Compound & Space group & Case & Functional & Remark & Result & expt. \\
\hline
Fe3CoNi8 & P2/m & - & rVV10 & - & DOS within ~0.4 eV of E$_F$ 0.860 states/eV per atom; spin polarization around the Fermi energy -56.09 %; maximum spin magnetic moment on a single atom 2.844 Bohr magnetons & - \\
PdRu & P4/mmm & in the unit cell of NiRu & GGA-PBEsol & - & DOS within ~0.2 eV of E$_F$ 1.173 states/eV per atom; Fermi velocity averaged over the Fermi surface 5.170 10⁵ m/s; G$_H$ 223.5 GPa; Young's modulus (Voigt–Reuss–Hill average) 591.0 GPa; second-order elastic constant C$_{11}$ 825.6 GPa; second-order elastic constant C$_{12}$ 369.5 GPa & - \\
In4ScAlN6 & P3m1 & - & PET-OMat-S (machine-learned potential) & - & cell volume per atom 14.9 Å^3/atom & - \\
Pt$_4$Ni$_2$Ge$_2$Si & Amm2 & - & PET-OMat-S (machine-learned potential) & - & frequency of the lowest Γ-point optical mode (negative values denote imaginary frequencies) 52.76 cm-1 & - \\
CsNdTi2O6 & P4/mmm & - & SevenNet-0 (machine-learned potential) & - & cell volume per atom 12.7 Å^3/atom & - \\
willemite-II Si3N4 & I-43d & -1.5% biaxial strain in the (111) plane & GFN1-xTB (tight binding) & - & strain energy 6.448 meV per atom; mean in-plane stress (negative in compression) -6.708 GPa & - \\
Fe$_2$SeS & Pmc2$_1$ & - & r²SCAN & doubtful & DOS within ~0.2 eV of E$_F$ 0.426 states/eV per atom & - \\
LiRuCd$_2$ & Fm-3m & - & PET-OMAD-S (machine-learned potential) & - & bulk modulus B$_0$ 102 GPa & - \\
Mg$_2$ZnO$_3$ & Immm & +4.5% (001) biaxial strain, out-of-plane dimension fixed & GGA-PBEsol & - & average nearest-neighbor distance 2.159 Å; d$_{min}$(Zn–first shell) 2.182 Å; maximum first-shell Zn–neighbour separation r$_{max}$ 2.210 Å & - \\
Ti$_6$AlSb & P-6m2 & pressure: 7.5 GPa & r²SCAN & - & cell volume per atom 16.3 Å^3/atom & - \\
wurtzite ZnS & P63mc & - & DFT-LDA & - & computed minimum direct energy gap 1.819 eV & band gap = 3.91 eV (2H, 2 K, gap at Gamma) \\
Zr$_2$N$_2$ClBr & - & atomically thin sheet & RPBE & - & computed minimum direct energy gap 2.060 eV & - \\